Simulation summary

With r2SCAN+rVV10, we obtain for the reaction O-H* + InMe2(dmp) → O-InMe(dmp)* + CH4 (first ligand exchange; dmp = 3-dimethylaminopropyl) on hydroxylated α-phase Al2O3(0001) at 15.3 bridging OH per nm² (periodic cell with a 1.37 nm² cross section) an In–O interatomic distance for the new bond in the product structure of 2.29 Å.